DFT results

Formula & Symmetry & Functional & Result \\
\hline
TiV₆Mo₅ & Cmmm & PET-OMat-S (machine-learned potential) & G_VRH 34.36 GPa; VRH-averaged elastic modulus E 97.45 GPa; Hill-averaged Poisson ratio 0.418; polycrystalline P-wave velocity 5.555 km/s; transverse wave speed c_T in a polycrystalline solid 2.082 km/s; elastic Debye temperature θ_D 288.2 K \\
Ga₃AlP₃Sb & R3m & MACE-MPA-0 (machine-learned potential) & G_VRH 34.33 GPa; VRH-averaged elastic modulus E 88.86 GPa; single-crystal elastic constant C11 118.9 GPa; single-crystal elastic constant C12 46.08 GPa; single-crystal elastic constant C13 44.66 GPa; single-crystal elastic constant C33 140.6 GPa \\